Simulation summary

Crystal & Space group & Case & Theory & Remark & Result \\
\hline
reaction Mo((CH3)3CN)2Cl2(g) + 2/3 NH3(g) → Mo(s) + 2 CH3C(CH2)CH3(g) + H2(g) + 4/3 N2(g) + 2 HCl(g) & - & - & ωB97M-V with measured sublimation enthalpies & this method missed its lab check & enthalpy of reaction at 298 K 1.19 eV \\
aluminum nitride (AlN) & P6₃mc & nitrogen recoil atom, wurtzite, PKA bonded to 4 Al, 192-atom supercell at 0 K, recoil direction [-0.79 -0.21 1 -0.34], 40° from the direction to a bonded neighbor, impact parameter 1.2 Å with the Al atom 1.5 Å ahead, single trajectory at a PKA energy of 29.7 eV & r2SCAN & not checked against measurements & trajectory maximum of E_pot − E_pot(perfect crystal) 23.76 eV \\
amorphous InGaZnO₄ & - & H atom (neighbours Zn at 1.71 Å (which has 4 O), Ga at 1.80 Å (4 O); nearest O at 2.43 and 2.44 Å) at interstitial H (charge -1; as H on metal; nearest metals Zn at 1.7 Å, Ga at 1.8 Å, Zn at 2.7 Å, Ga at 2.9 Å and Zn at 3.0 Å) & r2SCAN & such values missed their lab check, which had only other elements; a learned potential made the glass; usually not the lowest form at this charge; the sign means little, as η is near 1 & ²H quadrupolar coupling constant (C_Q) 0.037 MHz; asymmetry parameter η of the electric field gradient tensor 0.90 \\
surface reaction CH₂NH_ads → CH₂_ads + NH_ads at the Al/Sc-terminated (111) surface of Al₃Sc & - & - & rev-vdW-DF2 & this method missed its lab check & Ea from the adsorbed reactant 1.02 eV; saddle-point energy with respect to the gaseous reactant -1.09 eV \\
the gas-phase silylation MoH2Cp2 + SiH4 → MoH(SiH3)Cp2 + H2 & - & - & ωB97M-V//ωB97X-D3(BJ) & not checked against measurements & enthalpy of activation at 298 K (singlet pathway, from separated reactants) 204.8 kJ mol⁻¹ \\
reaction Ti(N(CH3)2)2Cl* + Al(CH3)2Cl2* → Ti(N(CH3)2)2(CH3)Cl* + Al(CH3)Cl2* on Al-terminated γ-TiAl(110) & - & - & harmonic transition-state theory on RPBE//rev-vdW-DF2 & may include the slab's own magnetism; the program warned about an electronic state; close to its periodic image, so may depend on the cell's size; only an estimate, as no saddle converged & log10 of the forward rate constant in site⁻¹ s⁻¹ at 200 °C and unit coverages -9.5; log10 of the forward rate constant in site⁻¹ s⁻¹ at 300 °C and unit coverages -6.1; log10 of the forward rate constant in site⁻¹ s⁻¹ at 400 °C and unit coverages -3.7; log10 of the backward rate constant in site⁻¹ s⁻¹ at 300 °C and unit coverages -0.6 \\
Si(nPr)(OMe)3 adsorbed on bare Cu2O(111) & - & coverage 0.81 per nm², intact & r2SCAN+rVV10 & not checked against measurements & adsorption energy E_ads (negative = exothermic) -1.99 eV \\
aluminum (Al) & Fm3̄m & F_Al–O_i pair (with F off-center), pair at 2.33 Å in a cell of 108 lattice sites, bridged by 2 host atoms, 3 Al in the first shell of F, 4 in that of O & PBEsol on rescaled r2SCAN geometries & not checked against measurements; takes r2SCAN's k-mesh correction, which is too large for this functional; may include binding to the vacancy beside F; the interaction reaches far, so further shells and periodic images may matter & E_bind (> 0 attractive, < 0 repulsive) 0.306 eV \\